DFT results

Crystal, Space group, System, Functional, Atomic volume [Å³/atom]
K₂Ga₂O₂TeS, Pmm2, 1/1 superlattice, DFT-PBEsol, 22.7
Zr6CdIn, Pm-3, 1 + 1 superlattice, PET-OMAD-S (machine-learned potential), 21.5